r2SCAN+rVV10 predicts that Tl₃BS₃ in P2₁/m, #11 has a volumetric mass density of 6.92 g/cm3, an energy above the lowest-energy combination of other phases of -13 meV atom⁻¹ and a cohesive energy (E_coh) of 3.74 eV per atom.
r2SCAN+U gives lithium iron rhodium oxide (LiFe₂Rh₃O₈) in R3m, #160 a volumetric mass density of 6.10 g/cm3 and an energy above the lowest-energy combination of other phases of 0 meV atom⁻¹.